Calculated properties

compound	system	theory	remark	result
acid hydrolysis of the Si–C bond in Si(OH)3-CH(SiH3)2 (a cluster model of SiC or SiCO) by H3O⁺ in aqueous solution	3 additional explicit water molecules, 1 M etchant, dissociative pathway	LC-ωPBE-D3(BJ)/SMD//B3LYP-D4	this method missed its lab check; the change with temperature is unreliable; probably too high, as the hydronium must stay beside the bond	log10 of the Eyring rate per bond in s⁻¹ (80 °C, 1 mol/L of etchant) -15.4; log10 of the Eyring rate per bond in s⁻¹ (160 °C, 1 mol/L of etchant) -12.2
single Sn atom adsorbed on free-standing puckered SnS monolayer	-	rev-vdW-DF2	such values missed their lab check	transition level above valence band (0/-1) 1.38 eV; transition level below conduction band (0/-1) 0.13 eV; transition level relative to the vacuum level (0/-1) -3.41 eV